## zinc oxide (ZnO), H interstitial next to Ag incorporated on the Zn sublattice, charge +1, spin 1/2, about Cs symmetry, nucleus: Zn with 4 O at 1.94 to 2.01 Å, 3.03 Å from the atom with the most spin, mean of 2 alike
PBEsol on HSE06 geometries results
remark: sensitive to the k-mesh; the isotropic part lacks core polarization
⁶⁷Zn isotropic hyperfine interaction A_iso: -5.23 MHz
⁶⁷Zn anisotropic hyperfine constant b (A∥ = a + 2b): 1.34 MHz